Task: estimate the r²SCAN+rVV10 result for SiAs2S5 [P-1, no. 2].
Answer: formation energy -0.4 eV per atom

Task: estimate the r2SCAN result for Ba2CuSe3 [P4/nmm, no. 129].
Answer: crystal density 5.43 g/cm^3, energy above the lowest-energy combination of other phases 3 meV per atom, cohesive energy (E_coh) 4.26 eV per atom and DOS(EF) 0.24 per eV per atom